Computed values

InGa2Bi3 [P3m1, No. 156], neutral Bi-on-Ga antisite defect (site 2 of 2), 24-atom host supercell; GGA-PBEsol; density of states within about 0.4 eV of the Fermi level: 0.218 states/eV per atom
Ti3Co3Ge2Si [P-6, No. 174]; GGA-PBE; density of states within about 0.4 eV of the Fermi level: 0.749 states/eV per atom
MgZnO2(11-20) slab [P3m1, No. 156], 4.9 Å thick film; r²SCAN+rVV10; electron affinity: 3.28 eV
luzonite AlGa3As4 [P-43m, No. 215]; MACE-MPA-0 (machine-learned potential); shear modulus (Hill average): 33.65 GPa; Young's modulus (Hill average): 86.81 GPa; energy of mixing from GaAs and AlAs in the F-43m structure: -1.264 meV/atom; Poisson's ratio (Hill average): 0.290; Vickers hardness (empirical estimate): 5.081 GPa; longitudinal speed of sound in a polycrystal: 4.912 km/s